{"compound": "GaBP2", "space_group": "No. 156", "system": "(11-20) facet, 7.0 Å slab", "method": "HSE", "theoretical E_gap [eV]": 1.63}